DFT results

At the r²SCAN+rVV10 level, the reaction Si-N + HBr → Si-Br + H-N of one molecule with one Si-N bond in amorphous SiBCN with 8 at.% H (Si28B24N54C8H10 model) (at one 1.67 Å bond picked as typical, with the attacked Si bonded to 3 N and 1 C, and the leaving N to 3 Si at angles of 124° and 140° to the bond, with the molecule beside it, before it reacts) (remark: the glass is a bond-switching model; other bonds change too) shows a d(Si–N) between the attacked and leaving atoms of 1.65 Å, a distance from the molecule-derived Br to the attacked Si site of 2.32 Å, a d(Br_molecule–H_transferred) of 1.47 Å and a d(N_leaving–H_transferred) of 2.58 Å.